Simulation summary

InGaZnO4 (space group P2/m), Ga on Zn's site next to N on O's site, Ga and Zn ordered in rows, charge +1, spin 1/2, on the O site with 2 Ga and 2 Zn at a mean 2.03 Å, about Cs symmetry, nucleus: In with 6 O at 2.14 to 2.22 Å, 3.22 Å from the atom with the most spin | HSE (remark: the isotropic part lacks core polarization) | smallest-magnitude principal value of the ¹¹⁵In hyperfine tensor: -21.7 MHz | ¹¹⁵In A-tensor principal component (middle in magnitude): -21.8 MHz | principal ¹¹⁵In hyperfine coupling constant of largest magnitude: -22.8 MHz
m-HfO2, oxygen divacancy, lowest-energy configuration for each charge state | HSE (remark: the pair may not be bound; its two charges lie on unlike sites or axes; not checked against measurements) | (+4/+3) transition level above the valence band: 3.16 eV
α-cristobalite SiO2(101) with an F coverage of 4.9 nm⁻², ligand transfer F* + SOCl2 → Cl* + SOFCl, which hands Cl to a top Si atom (originally bonded to 3 O and 1 F), in-plane supercell area: 1.63 nm2 | rev-vdW-DF2//r2SCAN+rVV10 (remark: not checked against measurements) | adsorption energy before reaction (negative if bound): -0.28 eV | E_rxn, isolated reactants to isolated products: 0.50 eV | final-state energy before desorption, relative to the separated reactants: 0.34 eV | desorption energy of the product molecule: 0.15 eV
Ru(0001), with a quarter layer of O in hcp hollows (2×2), F atom (bonded to 2 Ru of the surface) of reacted SF6 (split into F3S (with no bond to the surface) and 3 × F (on Ru)), coverage 0.99 per nm² | PBEsol ΔSCF on r2SCAN+rVV10 geometries (remark: not checked against measurements; other products may be lower) | F 1s XPS chemical shift referenced to F bonded to S in the free SF6 molecule after addition of the adsorbate-free surface's work function: -6.43 eV
formation of dissolved [Co(C4H2O4)(H2O)5] from [Co(H2O)6]²⁺ and C4H2O4²⁻ in water with release of H2O, ligand, in any protonation state: maleate | ωB97M-V/C-PCM//B3LYP-D4 with no outer waters (remark: the same calculation in ωB97M-V/SMD missed its lab check) | log10 of the association constant at 25 °C: 18.7
amorphous Ta2O5 with 4.7 OH per nm², tetrakis(dimethylamido)hafnium adsorbed on a full inhibitor layer of aniline (bound by aniline + OH* → C6H6N* + H2O; 3.9 per nm²), less one molecule per cell,, 1.27 nm² cell | transition-state theory on r2SCAN+rVV10 (remark: not checked against measurements; one patch of a glass that a learned potential made; the slab has a lower form; with estimated vibrations) | kB T² d ln k_des/dT for molecular desorption at 250 °C: 0.67 eV | log₁₀ of the Arrhenius prefactor for desorption of the intact molecule, in s⁻¹, at 250 °C: 19.1 | log10(k_des/s⁻¹) for molecular desorption at 150 °C: 11.0 | log10(k_des/s⁻¹) for molecular desorption at 250 °C: 12.6
diamond cubic Si | HSE06 (partly with r2SCAN force constants) | maximum phonon frequency: 15.9 THz | slow S-wave velocity VS2 averaged over propagation directions: 5.05 km s⁻¹ | orientation-averaged fast shear wave velocity: 5.59 km s⁻¹ | direction-averaged vLA: 9.10 km s⁻¹
SnMe4 adsorbed on hydroxylated α-Al2O3(0001), with 15.3 bridging OH per nm², coverage 0.73 per nm², intact | HSE06-D3//r2SCAN+rVV10 (remark: not checked against measurements) | E_slab+ads − E_slab − E_ads,free: -0.63 eV
elementary step cyclo[C(CHCH2)CHCHCHCH]* + O* -> cyclo[C(CHCH)CHCHCHCH]* + OH* on the Ir(111) surface | rev-vdW-DF2 (remark: this method missed its lab check) | activation barrier from reactants adsorbed at infinite separation: 1.54 eV
Si-terminated NbSi2(10-12) with one Nb atom 4.1 Å below the surface replaced by Al | BEEF-vdW on rescaled rev-vdW-DF2 geometries (remark: the same calculation in rev-vdW-DF2 missed its lab check on pure metals) | substitution energy of Al for Nb relative to bulk Al and bulk Nb: 3.09 eV
rock-salt LaS (space group Fm-3m) | PBEsol + Boltzmann transport with electron-phonon scattering (remark: the same calculation in r2SCAN missed its lab check on Hall coefficients for a constant mean free path; without dispersion, so weakly bound layers or chains may lie too far apart) | initial slope dρ_H/dB of the ordinary Hall resistivity at 295 K (negative if electron-like): -2.83 ×10⁻¹⁰ m³/C | lattice-scattering-limited Hall mobility at 295 K: 21 cm² V⁻¹ s⁻¹
Si3N4(10-10) (β phase, NH2: 4.5 nm⁻², NH: 4.5 nm⁻²), surface N atom (bonded to 2 H, and to O of the adsorbate; donating an H bond to N; 0.5 Å above the adsorbate-free surface's top heavy atom) beside reacted atomic O (turned into H2NO (with NH2 from the slab, on Si)), areal coverage of 0.76 per square nanometer | r2SCAN ΔSCF on r2SCAN+rVV10 geometries (remark: its lab check passed, but had no case like this; other products may be lower) | initial-state component of the N 1s binding energy shift with respect to the substrate line: 2.33 eV
aqueous-phase Si–N bond cleavage by H2O, aided by ethylenediamine, in the SiN_x model cluster Si(NHSiH3)2F-NHSiH3, 3 extra explicit H2O, [etchant] = 1 M, second alternative to the lowest path found, associative | r2SCAN-D4/SMD//B3LYP-D4 (remark: this method missed its lab check; ωB97M-V's Si-N barriers are far below those from measured etch rates) | ΔG‡(25 °C, largest rise from reactants or any earlier minimum): 45.5 kJ/mol
breakdown of Ni(PF3)3 already adsorbed on Ni/Si-terminated NiSi(111) into Ni(PF3)2* and PF3* | harmonic transition-state theory on r2SCAN+rVV10//rev-vdW-DF2 (remark: the same calculation in rev-vdW-DF2 missed its lab check on barriers; an earlier saddle may be higher) | log10 of the rate constant of the forward reaction in s⁻¹ at 200 °C: 7.8 | log10 of the rate constant of the forward reaction in s⁻¹ at 300 °C: 8.6 | log10 of the rate constant of the forward reaction in s⁻¹ at 400 °C: 9.1 | 300 °C reverse rate constant per site at unit coverages, log10(k/s⁻¹): 1.4
gas-phase reaction AlH3(AsH3) → AlH3 + AsH3 | r2SCAN-D4//PBE0-D3(BJ) (remark: this method missed its lab check) | bond dissociation enthalpy at 298 K: 51.0 kJ/mol
clean molybdenum (110) surface, reaction OMe* → O* + CH3* (ligand's decomposition on a metal; following MeOH → OMe* + H), 1.12 nm² simulation cell | rev-vdW-DF2//r2SCAN+rVV10 (remark: a structure isn't fully relaxed) | activation barrier: 1.18 eV | activation energy for the back reaction: 2.59 eV